rev-vdW-DF2//r2SCAN+rVV10 run on amorphous HfO2 with 6.7 OH per 100 Å² of surface, tetrakis(dimethylamido)hafnium adsorbed on a full inhibitor layer of (dimethylamino)dimethyl(3,3,3-trifluoropropyl)silane (bound by SiMe2(C2H4CF3)(NMe2) + H* → SiC5H10F3* + C2H7N; 1.7 per nm²), less one molecule per cell,, supercell area of 1.19 nm² (remark: not checked against measurements; one patch of a glass that a learned potential made) finished: adsorption energy of the intact molecule, negative when bound = -1.08 eV
transition-state theory on rev-vdW-DF2//r2SCAN+rVV10 run on bare Ru(0001), HfCl4 adsorbed on a full inhibitor layer of octylphosphonic acid (bound by OctPO3H2 → PC8H18O3* + ½ H2; 5.7 per nm²), less one molecule per cell,, 1.57 nm² cell (remark: not checked against measurements; the adsorbed precursor has a lower state, perhaps behind a barrier; the reference layer relaxed to a lower form; with estimated vibrations) finished: activation energy for molecular desorption from the Arrhenius equation at 250 °C = 0.49 eV, log10(k_des/s⁻¹) for molecular desorption at 150 °C = 10.6, log10(k_des/s⁻¹) for molecular desorption at 250 °C = 11.8, log10(k_des/s⁻¹) for molecular desorption at 350 °C = 12.5
r2SCAN+rVV10 run on bare (100) face of TiN, reaction Ru(acac)2(CO)2 → C12H13O6Ru* + H* (by C-H scission, with the H going to the surface's N; Ru(acac)2(CO)2 = bis(acetylacetonato)dicarbonylruthenium) at a full inhibitor layer of aniline (bound by aniline → C6H6N* + ½ H2; 4.5 per nm²), less one molecule per cell,, supercell area of 1.78 nm² (remark: not checked against measurements; an unconfirmed saddle) finished: apparent barrier (transition state vs. separated reactants) = 1.16 eV, energy barrier with respect to the adsorbed state = 2.01 eV, change in transition-state energy on inhibition, inhibited minus uninhibited, most favourable site on each surface = 3.40 eV
rev-vdW-DF2//r2SCAN+rVV10 run on dried amorphous SiO2, with strained, exposed Si and 1.4 free OH per nm², reaction O-H* + RuCp2 → O-Ru(C5H5)* + CpH (RuCp2 = bis(cyclopentadienyl)ruthenium), 1.45 nm² cell (remark: r2SCAN+rVV10 missed its lab check on barriers; one patch of a glass that a learned potential made; the slab has a lower form) finished: energy barrier with respect to the adsorbed state = 1.87 eV, apparent barrier (transition state vs. separated reactants) = 1.14 eV
transition-state theory on r2SCAN+rVV10 run on bare W(110), tetrakis(dimethylamido)hafnium adsorbed on a full inhibitor layer of FC6H4NH2 (bound by FC6H4NH2 → C6H5NF* + ½ H2; 2.7 per nm²), 1.48 nm² cell (remark: not checked against measurements; with estimated vibrations) finished: activation energy for molecular desorption from the Arrhenius equation at 250 °C = 0.91 eV, log10 of the pre-exponential factor for molecular desorption in s⁻¹ at 250 °C = 19.1, log10(k_des/s⁻¹) for molecular desorption at 150 °C = 8.3, log10(k_des/s⁻¹) for molecular desorption at 250 °C = 10.4, log10(k_des/s⁻¹) for molecular desorption at 350 °C = 11.7
transition-state theory on rev-vdW-DF2//r2SCAN+rVV10 run on native oxide of tungsten, modeled as amorphous WO3 with 4.1 OH per nm², reaction O-H* + Ru(chd)(CO)3 → O-Ru(CO)3(chd·H)* (Ru(chd)(CO)3 = tricarbonyl(1,3-cyclohexadiene)ruthenium), in-plane cell area 1.46 nm², pressure of the gas 10 Pa (remark: this method missed its lab check on sticking probabilities; a higher saddle may lie on the way; one patch of a glass that a learned potential made; the product can fall back, so it assumes a further step that takes 1 s) finished: log10 of the net rate per site in s⁻¹ at 150 °C, ignoring competing reactions = -8.4, log10 of the net rate per site in s⁻¹ at 250 °C, ignoring competing reactions = -9.7, log10 of the net rate per site in s⁻¹ at 350 °C, ignoring competing reactions = -10.5, log10 of the net rate per site in s⁻¹ at 450 °C, ignoring competing reactions = -11.1
transition-state theory on r2SCAN+rVV10 run on Mo native oxide, modeled as a-MoO3 with 4.1 OH/nm², bis(ethylcyclopentadienyl)ruthenium adsorbed on a full inhibitor layer of bis(dimethylamino)dimethylsilane (bound by SiMe2(NMe2)2 + H* → SiC4H12N* + C2H7N; 2.0 per nm²), supercell area of 1.46 nm² (remark: not checked against measurements; one patch of a glass that a learned potential made; with estimated vibrations) finished: activation energy for molecular desorption from the Arrhenius equation at 250 °C = 0.65 eV, log10 of the pre-exponential factor for molecular desorption in s⁻¹ at 250 °C = 18.2, log10(k_des/s⁻¹) for molecular desorption at 150 °C = 10.5, log10(k_des/s⁻¹) for molecular desorption at 250 °C = 12.0, log10(k_des/s⁻¹) for molecular desorption at 350 °C = 13.0
rev-vdW-DF2//r2SCAN+rVV10 run on bare Cu(110) surface, tricarbonyl(trimethylenemethane)ruthenium adsorbed on a full inhibitor layer of (dimethylamino)trimethylsilane (bound by SiMe3(NMe2) → SiC5H14N* + ½ H2; 1.9 per nm²), supercell area of 1.08 nm² (remark: not checked against measurements) finished: adsorption energy of the intact molecule, negative when bound = -0.54 eV
optB88-vdW//r2SCAN+rVV10 run on Al2O3 (amorphous, bare surface), reaction Ru(tmm)(CO)3 → RuC7H6O3* (in which its C bonds to the surface's O; Ru(tmm)(CO)3 = tricarbonyl(trimethylenemethane)ruthenium), supercell area of 1.11 nm² (remark: r2SCAN+rVV10 missed its lab check on barriers; one patch of a glass that a learned potential made) finished: apparent barrier (transition state vs. separated reactants) = -0.68 eV
transition-state theory on r2SCAN+rVV10 run on bare Mo(110), MoF6 adsorbed on a full inhibitor layer of trimethoxy(propyl)silane (bound by Si(nPr)(OMe)3 → SiC5H13O2* + CH2O* + ½ H2; 2.0 per nm²), less one molecule per cell,, 1.54 nm² cell, gas at 10 Pa (remark: not checked against measurements; the reference layer relaxed to a lower form; with estimated vibrations) finished: log10(θ) at adsorption-desorption equilibrium for the intact molecule, 400 °C, reactions ignored = 0.0
r2SCAN+rVV10 run on hydroxylated (0001) face of hexagonal wurtzite ZnO with OH in bridging positions at 5.6 groups per nm², bis(ethylcyclopentadienyl)ruthenium adsorbed on a full inhibitor layer of butanethiol (bound by BuSH + OH* → C4H9S* + H2O; 5.5 per nm²), supercell area of 1.44 nm² (remark: the polar slab has an unscreened field) finished: minimum molecule–inhibitor H–H distance = 2.11 angstrom, precursor Ru height above the top non-hydrogen atom of the undisturbed layer = 4.2 angstrom, Bader charge of the adsorbate = 0.00 e
transition-state theory on r2SCAN+rVV10 run on Co(0001) slab carrying a complete H adlayer in the fcc hollows, reaction MoO2Cl2 → MoOCl2* + O*, in-plane cell area 0.84 nm², pressure of the gas 10 Pa (remark: this method missed its lab check on sticking probabilities; another reaction may be faster; from a constrained structure, not a true saddle; its electronic state is in doubt; the product can fall back, so it assumes a further step that takes 1 s; with estimated vibrations) finished: log10 of the net rate per site in s⁻¹ at 150 °C, ignoring competing reactions = -34.0, log10 of the net rate per site in s⁻¹ at 250 °C, ignoring competing reactions = -29.9, log10 of the net rate per site in s⁻¹ at 350 °C, ignoring competing reactions = -27.0, log10 of the net rate per site in s⁻¹ at 450 °C, ignoring competing reactions = -25.0